Simulation summary

formula, symmetry, system, theory, remark, result
orthorhombic Ti2MoVSi4, No. 25, -3% (010) biaxial strain, DFT-PBE, -, mean density of states in a window of roughly ±0.2 eV centred on E_F 0.570 states/eV per atom; ΔE vs. the undeformed cell 21.36 meV atom⁻¹; avg. in-plane stress (+ = tension) -8.355 GPa
rhombohedral PbZnS2, No. 166, -, DFT-PBEsol, -, bulk elastic modulus 76 GPa
rhombohedral MnSnSe3, No. 146, -, DFT-PBE, -, crystallographic density D_x 5.514 g/cm3; average nearest-neighbor distance 2.587 Å; unit-cell parameter a 6.773 Å; cell parameter along the c axis 18.68 Å; mean distance d_avg of the 4 nearest atoms from the Se site 2.708 Å
InAl5P3As3, Cm, -, PET-MAD-S 1.6 (machine-learned potential), -, formation enthalpy -0.61 eV atom⁻¹
orthorhombic InNa3O2, No. 47, -, DFT-PBE, -, mean density of states in a window of roughly ±0.4 eV centred on E_F 0.233 states/eV per atom; Γ-point frequency of the computational cell's topmost phonon branch 407.0 1/cm
hexagonal WMoS4, No. 187, "+2.25% equibiaxial strain in (0001), other strain components zero", GFN1-xTB (tight binding), doubtful: it relaxed to a cell whose proportions differ from the given one's by over 8%, ΔE vs. the undeformed cell 11.42 meV atom⁻¹; avg. in-plane stress (+ = tension) 4.534 GPa
tetragonal HfSnO4, No. 123, -, DFT (LDA), -, frequency of the lowest Γ-point optical mode (negative values denote imaginary frequencies) -369.5 1/cm
ZrSnSe4, -, 2D slab, DFT-HSE06, -, E_vac − E_CBM 6.24 eV